Within r²SCAN, GaZn2 [I4/mmm] (remark: elastically unstable) is found to have a crystallographic density Dx of 6.95 g/cm³.

Cu2PtSr2 [Immm] was studied in r²SCAN, where its ρλ product along the least favorable axis equals 29.1 ×10⁻¹⁶ Ω m².

Within r²SCAN+rVV10, CsTlHfCl6 [P-31c] is found to have a Vzz(Hf) of 0.46 ×10²¹ V/m², an asymmetry parameter η of the Hf EFG tensor of 0.00, an absolute value of eQV_zz/h at the hafnium nucleus of 37.4 MHz, a highest nuclear quadrupole resonance frequency of hafnium of 8.01 MHz, a Vzz(Cl) of 6.04 ×10²¹ V/m² and an asymmetry parameter η of the Cl EFG tensor of 0.30.

Within r²SCAN+rVV10, TiTaS4 [C2/m] is found to have a reflection dip wavelength λ_dip of 390 nm and a reflectivity at the dip wavelength of 20 %.

Within r²SCAN, CaMg2Pd [Cmcm] is found to have a bulk elastic modulus of 46 GPa.

Within r²SCAN+rVV10, Cl6NaOs [P42/m] is found to have a me* (DOS) of 7.7 m_0, an effective density of states in the conduction band at 300 K of 5.4e+20 per cm³, an energy offset of the next same-spin conduction band of 0.00 eV, a mh* of 8.4 m_0, a mh* (DOS) of 6.1 m_0 and an effective density of states for holes at T = 300 K of 3.8e+20 per cm³.

Within HSE06, Ba3UTe7 [Imm2] is found to have a theoretical energy band gap of 0.6 eV.

Within r²SCAN, TiPt9In2 [P4/mmm] is found to have a V/N of 16 Å³ per atom.